CaI₂ (space group P-62m) by PBEsol -> average volume per atom 33.1 Å^3/atom
Ag₂O₃ (space group Fdd2), ε_biax = -3% in the (100) plane by MACE-MPA-0 (machine-learned potential) -> strain-induced change in total energy 8.023 meV atom⁻¹, avg. in-plane stress (+ = tension) -3.345 GPa
Al₇As₄Sb₃ (space group R3m) by PET-OMat-S+D3(BJ) (machine-learned potential) -> Hill shear modulus 32.80 GPa, modulus of elasticity (Hill average) 83.82 GPa, C11 110.7 GPa, C12 40.28 GPa, C13 34.76 GPa, C33 125.1 GPa
Ga₃InAs₃P (space group Pm) by PBEsol -> average volume per atom 23.3 Å^3/atom
W5TaAl2 (space group P-4m2) by PET-OMAD-S (machine-learned potential) -> E_form -0.06 eV per atom
AuSbSe₂ (space group R-3m) by PET-OMAD-S (machine-learned potential) (remark: without LO-TO splitting) -> top zone-centre optical mode 255 cm⁻¹
YIrAl2 (space group Cmcm) by PBEsol -> average volume per atom 18.6 Å^3/atom
CuCaN (space group P4₂/mmc) by HSE06 -> calculated E_g 1.44 eV
Ga₃InP₂Sb₂ (space group P-4m2) by HSE06 -> average volume per atom 25.8 Å^3/atom
SrBa₂Si₆ (space group R-3) by HSE06 -> calculated E_g 0.00 eV
Al₂InScO₆ (space group P-3m1) by HSE06 -> calculated min. direct gap 4.886 eV
fergusonite NbLuO₄ by HSE06 -> calculated min. direct gap 5.326 eV
SnZr₂SSe₅ (space group P3m1) by rVV10 -> lowest optical phonon frequency at Γ (imaginary shown as negative) 18.52 cm⁻¹
SnGaCo (space group F-43m) by SevenNet-l3i5 (machine-learned potential) -> average volume per atom 17.6 Å^3/atom
AuScO₂ (space group P6₃/mmc), ε_biax = +1% in the (0001) plane by HSE06 -> calculated min. direct gap 3.036 eV
MoSi₅C₆ (space group P3m1) by PET-OMAD-S (machine-learned potential) -> Hill shear modulus 133.1 GPa, modulus of elasticity (Hill average) 330.8 GPa, C11 408.1 GPa, C12 119.9 GPa, C13 97.26 GPa, C33 484.4 GPa
ordered RbCl₀.₂₅Br₀.₇₅ (space group Pm-3m), +1.2% [110] uniaxial strain by HSE06 -> calculated min. direct gap 5.496 eV, strain-induced change in total energy 0.261 meV atom⁻¹, σ (uniaxial, tension positive) 0.170 GPa
Cd2STe (space group Pmn21), at 1 GPa by HSE06 -> average volume per atom 29.4 Å^3/atom
Ni₂Si₃ (space group P6₃/mmc), lattice fixed to that of Pt₂Si₃ by AM05 -> density of electronic states g(E) within roughly 0.2 eV on either side of the Fermi level 0.351 states/eV per atom
Hg₃MgSeTe₃ (space group R3m), ε_biax = -1.6% in the (0001) plane by HSE06 -> calculated E_g 0.17 eV
HgZn2S3 (space group C2) by r²SCAN+D3(BJ) (remark: doubtful: it includes the strain energy of another functional's geometry) -> E_form -0.67 eV per atom
SnSiGe2 (space group P3m1), at 1.5 GPa by HSE12s -> calculated E_g 0.00 eV
BaCa3Ge8 (space group R32), -3% uniaxial strain along [0001] by r²SCAN -> length of lattice vector a 9.610 Å, c-axis length 10.94 Å, density 4.775 g/cm³, mean nearest-neighbour distance 2.698 Å, min. Ge–1NN distance 2.472 Å, longest Ge–X distance (X = first-shell neighbor) 2.501 Å
ordered CGe₀.₅Si₃.₅ (space group R3m) by SCAN+rVV10 (remark: doubtful: it includes the strain energy of another functional's geometry) -> E_form 0.30 eV per atom